Calculated properties

Task: estimate the r²SCAN on PBEsol geometries result for randomly placed interstitial C atoms in Co (space group P63/mmc) (12.0 per 100 lattice sites, begun with parallel moments) (remark: this functional tends to overestimate metals' moments).
Answer: mean absolute local magnetic moment 1.46 Bohr magnetons and maximum absolute atomic magnetic moment 2.00 Bohr magnetons